First-principles data

Ca₂TeSe (space group No. 59); r2SCAN+rVV10; net magnetization 0.00 μ_B/atom
Cu3AsS4 (space group P-43m), no spin; hybrid DFT (HSE06); calculated band gap E_g 1.57 eV; vs lab value: Cu3AsS4 (phase not stated): band gap = 1.24 eV (298 K)
RbBa₂Sr₂Ca₂H₅S₄ (space group No. 12); an estimate of Ce³⁺'s light (r2SCAN+U ΔSCF and a learned potential's force constants, scaled to measurement); estimated photon energy of 5d → 4f emission from trivalent cerium 1.98 eV
K₄AgBiSe (potassium silver bismuth selenide) (space group No. 74), (101) slab; r2SCAN+rVV10; surface energy γ 0.37 J/m²